First-principles data

We ran HSE06 on a neutral La vacancy in LaMnRuP2 (space group I-4m2) (25-atom cell) and found that its electronic DOS in a window of about ±0.4 eV centered on the Fermi energy is 0.459 states/eV per atom.

When the Al<sub>2</sub>AsB<sub>3</sub>P<sub>4</sub>(11-20) surface (space group R3m) (5.2 Å film) is calculated with HSE06 (remark: doubtful: the cells may differ in a second way, such as a distortion that only some of them made, so their differences needn't come from the stated change), the ionization energy is 5.37 eV.

We ran rev-vdW-DF2 on As<sub>2</sub>Cl<sub>2</sub>Hg<sub>3</sub> (space group P-1) and found that its atomic volume is 29.1 Å³ per atom.

We ran r2SCAN+D4 on Bi<sub>Mg</sub> (site 2 of 2) in Mg<sub>2</sub>S<sub>3</sub>Zn (space group Cc) (1 in 12) and found that its total spin moment per cell is 1 μB and its maximum atom-resolved spin moment is 0.303 μB.